r²SCAN predicts that the (111) coherent twin boundary in Ge (Fd$\bar{3}$m) (under 2% tensile biaxial strain in the plane) (remark: not checked against measurements) has a fault energy per unit area of 45.9 mJ/m².
r2SCAN+rVV10 gives the etch step PF3(g) → F (on 1 Al) + PF2 (on 1 Al and 1 O) (PF3 breaking its P-F bond) on bare α-Al2O3(0001) (1.37 nm² cell) (remark: charges from the smooth valence density) a net Bader charge on the atoms originating from the gas at the transition state of -0.20 e and a net Bader charge on the atoms originating from the gas, with the products adsorbed of -0.16 e.
harmonic transition-state theory on rev-vdW-DF2 gives the bond-breaking step that turns adsorbed TiHNF into adsorbed TiNF plus hydrogen adatom on N/Ti-terminated TiN(100) (remark: this method missed its lab check on barriers) a log10 of the forward rate coefficient in s⁻¹ at 200 °C of -3.8, a log10 of the forward rate coefficient in s⁻¹ at 300 °C of -0.8, a log10 of the forward rate coefficient in s⁻¹ at 400 °C of 1.3 and a log10(k$_{rev}$/s⁻¹) at 300 °C, per site at unit coverages of 9.2.
transition-state theory on optB88-vdW//r2SCAN+rVV10 gives tricarbonyl(trimethylenemethane)ruthenium adsorbed on a full inhibitor layer of 1,2,4-triazole (bound by triazole → C2H3N3*; 3.8 per nm²) on clean Ru(0001) (1.57 nm² cell, gas at 10 Pa) (remark: not checked against measurements; the adsorbed precursor has a lower state, perhaps behind a barrier; with estimated vibrations) a base-10 logarithm of the equilibrium fractional coverage of the intact adsorbate at 250 °C, without reactions of -6.9.
CCSD(T)//ωB97X-D3(BJ) gives the electron-induced dipolar dissociation of gaseous ZrCl$_{2}$(NH$_{2}$) into ZrCl$_{2}$⁺ and NH$_{2}$⁻ (remark: not checked against measurements) a thermochemical onset at 0 K of 11.14 eV.
rev-vdW-DF2//r2SCAN+rVV10 gives the ligand transfer F* + Hacac → acac* + HF, which hands acac to a top In atom (originally bonded to 6 F) on InF$_{3}$ (01$\bar{1}$2) (1.17 nm² cell) (remark: not checked against measurements; the product has a lower form) a ΔE$_{r}$ from isolated reactants to desorbed products of 0.42 eV and an energy of the desorbed gaseous product relative to its adsorbed state of 1.01 eV.
r2SCAN-D4/SMD//B3LYP-D4 predicts that the rupture of the Si–N bond of SiF$_{3}$-N(SiH$_{3}$)$_{2}$ (a model cluster for silicon nitride) by a water molecule with the aid of ethane-1,2-diamine in aqueous solution (3 further explicit waters, etchant at 1 mol/L, associative path) (remark: this method missed its lab check) has a ΔG for forming the fourth intermediate, an adduct, from the isolated reactants at 25 °C of -35.6 kJ/mol, a Gibbs free energy of the fifth transition state (Si–N bond cleavage) relative to the separated reactants at 25 °C of -32.8 kJ/mol and a free energy of the product complex with respect to the isolated reactants at 25 °C of -86.2 kJ/mol.
r2SCAN-D4//ωB97X-D3(BJ) gives dissociative electron ionisation of an isolated CdS molecule into Cd⁺, neutral S and 2 outgoing electrons (remark: not checked against measurements) a thermochemical onset at 0 K of 10.03 eV.